DFT results

Task: estimate the PBE+D3(BJ) result for trigonal Re2Mo2SSe7 (space group P3m1).
Answer: E_form -0.4 eV atom⁻¹

Q: What does PBEsol give for hexagonal molybdenum tungsten nitride (MoWN2) (space group P-6m2) (+2% biaxial strain in the (0001) plane, other dimensions held)?
A: The DOS near E_F (about ±0.2 eV) is 0.554 states/eV per atom, the strain energy per atom is 20.14 meV per atom and the direction-averaged in-plane stress σ_ip (positive for tension) is 15.56 GPa.

Task: estimate the LDA result for trigonal In4Se3S (space group P3m1).
Answer: hole effective mass (harmonic mean over directions) 0.098 mₑ, G_H 16.89 GPa, VRH Young's modulus 43.56 GPa, elastic stiffness c11 72.14 GPa and elastic stiffness c12 25.91 GPa

Task: estimate the r²SCAN result for cubic Pt (space group Fm-3m).
Answer: DOS near E_F (about ±0.2 eV) 1.749 states/eV per atom and Fermi-surface average of v_F 4.361 10⁵ m/s

Task: estimate the HSE06@PBE result for rutile GeO2.
Answer: theoretical band-gap energy 3.0 eV
Measurements on it find a band gap of 4.68 eV (rutile).

Task: estimate the PBEsol result for Sr2HfTiO6 (space group I4/m).
Answer: lowest optical phonon frequency at Γ (imaginary shown as negative) -26.46 cm-1

Q: What does PBEsol give for BaHfAl4 (space group F-43m) (+2% biaxial strain in the (111) plane, other dimensions held)?
A: The DOS near E_F (about ±0.2 eV) is 0.744 states/eV per atom.

Task: estimate the LDA result for SnCdSTe (space group R3m).
Answer: atomic volume 25 Å³/atom

Task: estimate the r²SCAN result for B2 TiRu (-0.8% biaxial strain in the (001) plane).
Answer: theoretical band-gap energy 0.0 eV
As measured, unstrained TiRu (B2, Pm-3m) has a band gap of 0 eV (a metal, no gap).

Q: What does PET-OMat-S+D3(BJ) (machine-learned potential) give for trigonal hafnium platinum sulfide (HfPtS4) (space group P3m1)?
A: The K_0 is 45 GPa.

Q: What does PBEsol give for orthorhombic hafnium niobium titanium oxide (HfNbTi2O8) (space group Cmm2)?
A: The atomic volume is 11 Å³/atom.

Q: What does PBEsol give for rhombohedral zinc tungsten oxide (ZnWO3) (space group R-3c)?
A: The theoretical band-gap energy is 0.0 eV.

Q: What does r²SCAN+rVV10 give for trigonal CdSiAsCl (space group P3m1) (remark: doubtful)?
A: The DOS near E_F (about ±0.2 eV) is 0.171 states/eV per atom.

Task: estimate the SevenNet-0 (machine-learned potential) result for BaSrNb2O6 (space group P4/mmm) (remark: without LO-TO splitting).
Answer: highest Γ-point phonon frequency 630 cm-1

Task: estimate the PET-OMat-S (machine-learned potential) result for Hf2Zr2NbN5 (space group R-3m).
Answer: K_0 248 GPa

Task: estimate the PBE result for cubic intermetallic Cr2CoGa (space group Fm-3m) (at 3 GPa).
Answer: net spin moment 1.5 Bohr magnetons per atom